DFT results

Sn8Rh4La3Ca [Cm, monoclinic] by hybrid DFT (HSE06) => theoretical band gap 0.00 eV
TiPdGe [P-6m2], (11-20) surface, 10.6 Å film by hybrid DFT (HSE06) => theoretical band gap 0.00 eV